{"formula": "monoclinic HfO2(010) between Mo(110) electrodes", "case": "model's 3 Mo atoms bonded to ten Mo and two Hf in the electrode in a stack", "xc": "PBEsol on r2SCAN geometries", "remark": "atoms' shifts narrowly missed their lab check; one small model of the interface", "mean initial-state Mo 3d binding-energy shift (relative to the mean line inside the electrode) [eV]": -0.26, "lowest initial-state Mo 3d binding-energy shift (relative to the mean line inside the electrode) [eV]": -0.27, "highest initial-state Mo 3d binding-energy shift (relative to the mean line inside the electrode) [eV]": -0.23}